Computed values

At the r²SCAN level, AcCuNb$_2$O$_7$ (I$\bar{4}$m2, no. 119) shows an enthalpy of formation of -2.79 eV/atom.

According to GGA-PBE, GdPa2Sb3 (P63/mmc) has an enthalpy of formation of -0.63 eV/atom.

According to r²SCAN, tetragonal AlPtLa (I4$_1$md) has an enthalpy of formation of -1.05 eV/atom.

At the r2SCAN+U level, NiSb2O6 (P42/mnm) shows an enthalpy of formation of -1.62 eV/atom.

According to r2SCAN+U, Cs2TlMoF6 (Fm-3m) has an enthalpy of formation of -2.78 eV/atom.

According to r2SCAN+U, monoclinic Fe$_2$Ba$_4$O$_7$ (C2/m) has an enthalpy of formation of -2.51 eV/atom.

According to r²SCAN, HfAu2 (I4/mmm) (no spin) has an enthalpy of formation of -0.59 eV/atom.

At the HSE level, orthorhombic lithium magnesium nitride (LiMgN) (Pnma) shows an enthalpy of formation of -0.67 eV/atom.

At the r2SCAN+rVV10 level, YC7I2 (C2/m) shows an enthalpy of formation of -0.44 eV/atom.

According to r2SCAN+rVV10, tetragonal FeCuCs$_2$Cl$_6$ (I4/mmm) has an enthalpy of formation of -1.60 eV/atom.

According to HSE, triclinic FeNaPO$_5$ (P1) has an enthalpy of formation of -1.95 eV/atom.

At the r²SCAN level, VReNi$_3$Si (R3m, no. 160) shows an enthalpy of formation of -0.36 eV/atom.

At the r2SCAN+D4 level, triclinic I$_6$BrCl (P1) shows an enthalpy of formation of -0.06 eV/atom.

At the GGA-PBE level, tetragonal UAuS (P4/nmm) shows an enthalpy of formation of -0.87 eV/atom.

At the GGA-PBEsol level, tetragonal BiPbTl$_4$Na$_2$ (I4/mmm) shows an enthalpy of formation of -0.11 eV/atom.

According to r²SCAN, orthorhombic Mo$_2$CaNaO$_6$ (Pmc2$_1$) has an enthalpy of formation of -2.41 eV/atom.

At the GGA-PBE level, tetragonal AgKSe (I4$_1$/amd) shows an enthalpy of formation of -0.69 eV/atom.

According to r²SCAN, Tl3Mo3Se4 (P63/m) (no spin) has an enthalpy of formation of -0.54 eV/atom.

At the r²SCAN level, orthorhombic BeCoB (Pnma) shows an enthalpy of formation of -0.24 eV/atom.

According to r²SCAN, monoclinic CuMnTe$_2$O$_6$ (P2$_1$/c) has an enthalpy of formation of -1.18 eV/atom.

According to r²SCAN, trigonal Al$_6$Pt$_5$Y$_3$ (P$\bar{3}$m1) has an enthalpy of formation of -0.97 eV/atom.

According to r2SCAN+U, ZnCoO2 (Pmc21) has an enthalpy of formation of -1.47 eV/atom.

According to r²SCAN, triclinic ULi$_4$Rb$_2$O$_6$ (P1) (NM calculation) has an enthalpy of formation of -2.37 eV/atom.

At the r2SCAN+U level, LaAc3Fe4O12 (Pm) shows an enthalpy of formation of -2.85 eV/atom.